Simulation summary

optPBE-vdW run on BeZnSeTe (space group Pmm2, no. 25), neutral Be-on-Te antisite (Be_Te), 32 atoms per supercell, pure elements as reference (remark: doubtful: it includes the strain energy of another functional's geometry) finished: defect formation energy = 3.57 eV
r2SCAN run on Mg2GeSe4 (space group I-42m), (101) surface, 10.5 Å film finished: electron affinity (EA) = 4.21 eV
r2SCAN run on V2MnSn3Si3 (space group C2, no. 5) (remark: doubtful) finished: D(E) averaged from about 0.4 eV below to about 0.4 eV above EF = 0.444 states/eV per atom, near-EF spin polarization = -15.53 %, largest local spin magnetic moment μ_spin = 2.918 μ_B
HSE06 run on rock-salt PbSe (space group Fm-3m) finished: G_VRH = 30.00 GPa, E_Hill = 75.23 GPa, single-crystal elastic constant C11 = 126.4 GPa, single-crystal elastic constant C12 = 13.18 GPa, single-crystal elastic constant C44 = 19.04 GPa, Poisson's ratio (Voigt–Reuss–Hill average) = 0.254; vs experiment: shear modulus = 25.9 GPa (clausthalite), Young's modulus = 66.9 GPa (clausthalite), C11 = 124 GPa (300 K), C12 = 19.7 GPa (rock salt, 77.4 K), C44 = 15.53 GPa (cubic, single crystal, 298 K), Poisson's ratio = 0.27 (polycrystal, PECS sintered)
PBEsol run on Ag3CuO2 (space group R-3m, no. 166), O-site F (F_O), 1/8 substitution finished: computed occupied-unoccupied gap = 0.000 eV
mBEEF run on Sc2NiAl (space group P4/mmm, no. 123), (1 1 0) surface, 11.3 Å thick finished: D(E) averaged from about 0.2 eV below to about 0.2 eV above EF = 0.758 states/eV per atom
PBEsol run on BaPdGa, (110) surface slab, around 10 Å in thickness, indices relative to the ordered structure's axes, outermost Ba exchanged for Ca finished: D(E) averaged from about 0.2 eV below to about 0.2 eV above EF = 0.617 states/eV per atom
LDA run on HfSn2S4Se2 (space group C2/m), sheet, 3 layers (remark: doubtful: the gap is so narrow that the bands may be inverted) finished: hole conductivity effective mass (directional harmonic mean) = 0.201 m₀
mBEEF run on HfNb2N (space group P4/nmm, no. 129), (1 0 0) surface, 6.5 Å thick finished: computed band gap = 0.00 eV
r2SCAN run on CuZn3Ga (space group Cmcm, no. 63), (0 1 0) surface, 5.7 Å thick finished: nearest-neighbor distance averaged over all atoms = 2.507 Å, extent of the slab's atomic coordinates along the surface normal = 4.055 Å, min. internuclear distance = 2.460 Å
PBEsol run on PdTeSe (space group P21/m, no. 11) finished: formation energy = -0.34 eV per atom
PET-OMAD-S (machine-learned potential) run on Ge4SiC (space group I-4m2, no. 119), Ge-site Sb (Sb_Ge) (next to 2 C and 2 Ge), 1/20 substitution (remark: doubtful: the cell isn't fully relaxed) finished: ΔE_sub = 0.76 eV
r2SCAN+rVV10 run on ZrMo4 (space group I4/m) finished: average volume per atom = 16.5 Å³/atom
rVV10 run on TaW3S3Se5 (space group P1, no. 1), W-site vanadium (next to 1 S and 5 Se), 1/6 substitution finished: D(E) averaged from about 0.4 eV below to about 0.4 eV above EF = 0.472 states/eV per atom
BEEF-vdW run on Ti6RhNi5 (space group C2/m, no. 12), (1 0 0) surface, 12.7 Å thick finished: D(E) averaged from about 0.2 eV below to about 0.2 eV above EF = 1.209 states/eV per atom
PBEsol run on CuFeSb, (100) surface slab, thickness ≈ 8 Å finished: net magnetization = 0.76 Bohr magnetons per atom
WC run on ScAsO3 (space group R3m) finished: hole conductivity effective mass (directional harmonic mean) = 1.814 m₀
HSEsol run on CrAl4, (101) surface slab, ~12 Å slab cut parallel to the {215} planes of the tetragonal parent structure (remark: doubtful) finished: vacuum work function = 4.16 eV
r2SCAN+rVV10 run on LaCoC2 (space group Amm2), Ru substituting for Co, 1 in 8 finished: ΔE_sub = 0.42 eV
rVV10 run on ordered HfS0.5Se1.5 (space group P2/m, no. 10), two-dimensional structure, 2-layer-thick film finished: IP = 5.79 eV
HSE06 run on NbCrN (space group P4/nmm), (101) surface, 8.3 Å film finished: D(E) averaged from about 0.2 eV below to about 0.2 eV above EF = 0.383 states/eV per atom
vdW-DF3-opt2 run on Ti2NbSn (space group Cmcm, no. 63), (0 1 0) surface, 9.6 Å thick finished: D(E) averaged from about 0.2 eV below to about 0.2 eV above EF = 1.285 states/eV per atom
TASK run on Mg2Cd2S3Se (space group Cm, no. 8), (0 1 0) surface, 8.2 Å thick finished: electron affinity (EA) = 2.53 eV
r2SCAN run on Y3PdZn3Si2 (space group P-62m, no. 189), (10-10) surface, 5.9 Å thick finished: vacuum work function = 3.09 eV
LDA run on Y2NiGe3 (space group P6/mmm, no. 191), neutral Ge vacancy defect (Vac_Ge), 24 atoms per supercell, pure elements as reference (remark: doubtful: it includes the strain energy of another functional's geometry) finished: defect formation energy = 2.34 eV
optB88-vdW run on Au2GaTe3 (space group Cc, no. 9), Te-site Br (Br_Te) (site 3 of 3), 1/18 substitution finished: D(E) averaged from about 0.4 eV below to about 0.4 eV above EF = 0.371 states/eV per atom
WC run on Zr3RhCu2Al3 (space group P-62m, no. 189) finished: D(E) averaged from about 0.4 eV below to about 0.4 eV above EF = 0.771 states/eV per atom
HSE06 run on PdPtSb2 (space group P-3m1, no. 164), (10-10) surface, 10.7 Å thick (remark: doubtful) finished: D(E) averaged from about 0.2 eV below to about 0.2 eV above EF = 0.417 states/eV per atom
HSE06+D3 run on Al2S2Se (space group C2/m, no. 12) finished: computed band gap = 2.95 eV
MACE-MPA-0 (machine-learned potential) run on In2Al2NP3 (space group Pmm2), neutral N-on-P antisite (site 1 of 2), 32-atom cell, from the pure elements finished: defect formation energy = 0.04 eV
r2SCAN+SOC run on ScZnIn2 (space group Cmcm, no. 63), neutral H at an interstitial site (H_i), 32-site supercell finished: D(E) averaged from about 0.4 eV below to about 0.4 eV above EF = 0.390 states/eV per atom
HSE06 run on Y2Fe3RuAs2P2 (space group C2) finished: formation energy = -0.59 eV per atom